Calculated properties

With ωB97M-V//ωB97X-D3(BJ), we obtain for the gas-phase DEA reaction LaCl<sub>2</sub>(SH) + e⁻ → LaCl(SH)⁻ + Cl (remark: not checked against measurements) a thermochemical threshold at 0 K of 4.14 eV.
With CCSD(T)//ωB97X-D3(BJ), we obtain for CrS(g) + e⁻ → Cr(g) + S⁻(g) (remark: not checked against measurements) a thermochemical threshold at 0 K of 1.14 eV.
With r²SCAN-D4//ωB97X-D3(BJ), we obtain for the gas-phase dissociative ionization e⁻ + Ru(CO)3 → Ru(CO)2 + CO⁺ + 2 e⁻ (remark: not checked against measurements) a thermochemical threshold at 0 K of 15.74 eV.
With r²SCAN-D4//ωB97X-D3(BJ), we obtain for the polar dissociation of an isolated TiCl<sub>3</sub>(OAc) molecule to TiCl<sub>2</sub>(OAc)⁺ and Cl⁻ by electron impact (remark: not checked against measurements) a thermochemical threshold at 0 K of 7.62 eV.
With ωB97M-V//ωB97X-D3(BJ), we obtain for the gas-phase dissociative ionization e⁻ + SnCl2(OEt) → SnCl(OEt) + Cl⁺ + 2 e⁻ (remark: not checked against measurements) a thermochemical threshold at 0 K of 14.79 eV.
Calculations on the gas-phase dissociative ionization e⁻ + Hf(OH) → Hf⁺ + OH + 2 e⁻ with PBE0-D3(BJ)//ωB97X-D3(BJ) (remark: not checked against measurements; an atom's spin-orbit lowering may be too small) yield a thermochemical threshold at 0 K of 12.13 eV.
Calculations on the electron-induced loss of a singly charged chlorine cation from gas-phase WO<sub>2</sub>Cl leaving neutral WO<sub>2</sub> and 2 free electrons with PBE0-D3(BJ)//ωB97X-D3(BJ) (remark: not checked against measurements) yield a thermochemical threshold at 0 K of 17.86 eV.
Calculations on the gas-phase ion-pair formation e⁻ + InH2(NHMe) → InH(NHMe)⁺ + H⁻ + e⁻ with B2GP-PLYP-D3(BJ)//ωB97X-D3(BJ) (remark: not checked against measurements) yield a thermochemical threshold at 0 K of 8.96 eV.
Calculations on the gas-phase DEA reaction IrF<sub>2</sub> + e⁻ → IrF⁻ + F with ωB97M-V//ωB97X-D3(BJ) (remark: not checked against measurements) yield a thermochemical threshold at 0 K of 3.31 eV.
Calculations on non-resonant production of the fragment ion pair Al⁻ + AsH<sub>3</sub>⁺ by electron impact on gaseous Al(AsH<sub>3</sub>) with r²SCAN-D4//ωB97X-D3(BJ) (remark: not checked against measurements) yield a thermochemical threshold at 0 K of 9.46 eV.
Calculations on the gas-phase ion-pair formation e⁻ + GaMe3(OMe2) → GaMe2(OMe2)⁺ + CH3⁻ + e⁻ with r²SCAN-D4//ωB97X-D3(BJ) (remark: not checked against measurements) yield a thermochemical threshold at 0 K of 8.15 eV.
Calculations on the reaction AlH<sub>2</sub>(OH)(g) + e⁻ → AlH(OH)(g) + H⁻(g) with B2GP-PLYP-D3(BJ)//ωB97X-D3(BJ) (remark: not checked against measurements) yield a thermochemical threshold at 0 K of 3.00 eV.